hexagonal BaAg3AuCd (space group P-6m2), spin-orbit: if heavy; the bands' velocities (r2SCAN, with PBEsol's spin-orbit correction); ħω_p (r2SCAN, incl. any SOC correction) 5.31 eV
tetragonal manganese(II) niobate (MnNb2O6) (space group P42/mnm); r2SCAN+U; density 5.27 g cm⁻³; energy relative to competing phases 39 meV atom⁻¹; vs expt.: MnNb2O6 (columbite, Pbcn): density 5.316 g/cm³ (X-ray density)
tetragonal SrCoN (space group P4/mmm); r²SCAN; density 5.12 g cm⁻³; energy relative to competing phases -9 meV atom⁻¹; cohesive energy of the solid 4.37 eV atom⁻¹
tetragonal Na5(IO3)4F·2H2O (space group I4); HSE; calculated band gap 4.81 eV